First-principles data

formula; space group; system; method; remark; result
a-GaZnO (Ga:Zn = 1:2); -; "Ga atom (bonded to 4 O; 3.17 Å from the defect) at interstitial H (charge -1; as H on metal; nearest metals Zn at 1.6 Å, Zn at 1.8 Å, Ga at 3.2 Å, Ga at 3.4 Å and Zn at 3.5 Å)"; DFT-r2SCAN; "not checked against measurements; a learned potential made the glass; usually not the lowest form at this charge; includes a lasting rearrangement of the glass; without the cell's charged background, about 0.2 eV higher per unit of positive charge; with the core hole its sign may differ"; "initial-state Ga 1s core-level shift (CLS) from the mean Ga binding energy in the defect-free film 0.10 eV; change in the atom's initial-state Ga 1s binding energy on introducing the defect -0.21 eV"
gaseous Nb(OMe); -; name: methoxoniobium; binary-encounter-Bethe (BEB) theory on G0W0 levels//ωB97X-D3(BJ); not checked against measurements; "k_ion (Maxwellian electrons, k_BT = 2 eV) 2e-15 m³/s; k_ion (Maxwellian electrons, k_BT = 3 eV) 8.7e-15 m³/s; k_ion (Maxwellian electrons, k_BT = 5 eV) 3.4e-14 m³/s; k_ion (Maxwellian electrons, k_BT = 10 eV) 1.2e-13 m³/s"
[Co(SO4)(OH)(H2O)4]⁰(aq); -; "octahedral, singlet, ligand bound by 1 sulfuryl O; ligand, in any protonation state: sulfate"; B3LYP-D4/C-PCM with no outer waters; -; maximum harmonic frequency ω_max 3780 1/cm
(001) face of bare monoclinic WO3; -; ordered monolayer of the thiol C11H25NS (R-SH → RS* + H*, R = 11-aminoundecyl, H* on a surface anion), 3.69 molecules/nm², 2 per cell; r2SCAN+rVV10 on rev-vdW-DF2 geometries; "not checked against measurements; protons moved, so the layer isn't quite the equation's product"; per-molecule reaction energy ΔE_r (from the uncoated surface and gaseous reactant, ΔE_r < 0 favorable) -1.91 eV
interfacial O-vacancy–2H complex at the Al2O3/GaAs(001) interface with Ga termination; -; 0.1 Å into the amorphous Al2O3 from interface 1, the upper cation-terminated (001) face of GaAs against Al2O3; DFT-r2SCAN; "one site in one model; includes a wider rearrangement of the stack; the same calculation in HSE06 missed its lab check"; thermodynamic charge transition level ε(+2/0) referenced to the GaAs valence band maximum 0.66 eV
reaction MoCp(CO)2(NO)* → MoCp(CO)2* + NO* on Mo(321) precovered with 10.8 NH per nm²; -; lateral cell area: 1.67 nm²; optB88-vdW//rev-vdW-DF2; "the same calculation in rev-vdW-DF2 missed its lab check on clean surfaces' barriers; the barrier may be far too high, as the path may not begin at the reactant's lowest pose; only an estimate, as no saddle converged; it binds differently on the clean surface; the clean surface's value is doubtful"; difference in gas-referenced transition-state energy between the covered and clean surfaces (covered − clean) 4.88 eV
amorphous HfO2 surface at a coverage of 6.7 OH per nm²; -; F atom (bonded to Si, and to Hf of the surface) of intact adsorbed SiF2, surface concentration Γ = 0.84 nm⁻²; HSE06 ΔSCF on r2SCAN+rVV10 geometries; "its lab check passed, but had no case like this; one small patch, and a learned potential made the glass"; binding energy E_b of the fluorine 1s level with respect to the vacuum level of the surface without adsorbates (calibrated to one measured line) 690.29 eV
solid Cr(C10H14O)(CO)3 (C10H14O has SMILES CCOCCc1ccccc1); -; molecular crystal, space group P21/c, 4 formula units per primitive cell; r2SCAN+rVV10//rev-vdW-DF2; the same calculation in rev-vdW-DF2 missed its lab check on differences between like compounds; "static sublimation energy without vibrational contributions 135.4 kJ/mol; sublimation enthalpy ΔH_sub at 298 K 129.8 kJ/mol"
amorphous Si3N4 with 4.3 NH2/nm² and 4.3 NH/nm²; -; band of the Si-N stretch of NH2 bonded to Hf and Si (one mode per cell) at the reacting site after the step N-H* + HfCl4 → N-HfCl3* + HCl, A_cell = 1.2 nm²; rev-vdW-DF2; "such values missed their lab check in r2SCAN+rVV10; one small patch, and a learned potential made the glass; the product may have lower forms"; harmonic normal-mode frequency 736 1/cm
a-GaZnO (Ga:Zn = 1:1); -; "O atom (bonded to 2 Ga and 1 Zn; 2.96 Å from the defect) at an O vacancy (charge 0; the missing O was bonded to 1 Ga and 3 Zn; nearest metals Zn at 1.6 Å, Ga at 1.6 Å, Zn at 1.8 Å, Ga at 3.0 Å and Zn at 3.0 Å)"; DFT-r2SCAN; "not checked against measurements; a learned potential made the glass; with the core hole its sign may differ"; "initial-state O 1s core-level shift (CLS) from the mean O binding energy in the defect-free film -0.23 eV; change in the atom's initial-state O 1s binding energy on introducing the defect -0.04 eV"
the reaction Cu(dmap)2* + H* → Cu(dmap)* + Hdmap* on Al-terminated θ-CuAl2(001) precovered with 16.4 H per nm²; -; 1.83 nm² cell, Hdmap: 1-dimethylamino-2-propanol, dmap: 1-dimethylamino-2-propoxide; r2SCAN+rVV10//rev-vdW-DF2; "the same calculation in rev-vdW-DF2 missed its lab check on clean surfaces' barriers; the surface itself rearranges; a bond is so stretched that an adsorbate may be little more than its pieces; the layer rearranges into a higher form than its reference, and a lower one may exist; an adsorbed state may be short-lived; it may split as it lands; the barrier may be far too high, as the path may not begin at the reactant's lowest pose; may include a further rebuilding of the surface"; activation barrier with respect to the separately adsorbed reactants 3.60 eV
the reaction WOF4* → WOF3* + F* on Si-terminated tetragonal WSi2(112) precovered with 6.4 Cl per nm²; -; 1.24 nm² cell; rev-vdW-DF2; "this method missed its lab check on clean surfaces' barriers; the layer has a lower arrangement that the search missed; the surface itself rearranges; may include a further rebuilding of the surface"; E_a,app (from the gas-phase reactant) 0.25 eV
bare W(100) slab; -; one impact of a neutral 8 eV He atom, normal incidence, impact parameters 1.29 and 1.64 Å to two top-layer W atoms, slab at 0 K, depth measured from the topmost host atom, positive inward; r2SCAN molecular dynamics; one trajectory, not a mean; "PE gain (t = 0.7 fs) 0.05 eV; PE gain (t = 4 fs) 0.19 eV; PE gain (t = 7.4 fs) 0.55 eV; PE gain (t = 10.9 fs) 1.49 eV; PE gain (t = 14.9 fs) 4.55 eV; PE gain (t = 20.6 fs) 5.61 eV"
vacant O site near the interface of SiO2 on the (001) surface of Si0.75Ge0.25 strained to Si; -; 5.7 Å into the amorphous SiO2 from interface 1, total charge 0, reaction: Si-Si + HF → Si-F + H-Si; DFT-r2SCAN; "one path at one site in one model; the reactants have a lower arrangement; only H's modes are counted; not checked against measurements"; "vibrational zero-point term in the forward activation barrier for ¹H -0.155 eV; forward-barrier shift from zero-point motion with deuterium -0.110 eV; ΔZPE of the reverse barrier with hydrogen -0.110 eV; ΔZPE of the reverse barrier with deuterium -0.078 eV; ΔZPE of reaction for H -0.045 eV; ZPE correction to the reaction energy (D) -0.032 eV"
the reaction Sc(Me-amd)Cp2* → ScCp2* + Me-amd* on Al/Sc-terminated Al3Sc(111) precovered with 2.0 (Cp) per nm²; -; 2.03 nm² cell, Me-amd: N,N'-dimethylacetamidinate; RPBE//rev-vdW-DF2; "the barrier may be too high, as the path starts above the reactants' lowest state; the layer rearranges into a higher form than its reference, and a lower one may exist; DFT didn't follow the whole path; the reactant is unbound in this method, so this means little"; reaction barrier measured from the adsorbed reactant 3.33 eV
Mo3 Si1; Pm-3n, no. 223; tin diffusion via vacancies, substituting for Mo, as a complex with a vacant Mo site; RPBE on r2SCAN geometries; "the same calculation in r2SCAN missed its lab check; an upper bound"; Q at fixed vacancy concentration 1.68 eV